DFT results

tetragonal MgRhNi₂C (P4/mmm, #123) / PET-OMat-S (machine-learned potential) / volume 11.8 Å³ per atom
wurtzite aluminum arsenide, (112̄0) face, film thickness 10.0 Å / HSE06@PBE / electron affinity 3.65 eV [observed: AlAs (F-43m): electron affinity 3.5 eV (300 K)]
face-centered cubic iridium, (110) face, film thickness 4.1 Å / revPBE / density of states within about 0.2 eV of the Fermi level 1.639 states/eV per atom
WMoTe4 (Pmn21), sheet, 1 layer / DFT-r2SCAN (remark: doubtful: it includes the strain energy of another functional's geometry) / cleavage energy -0.04 J/m²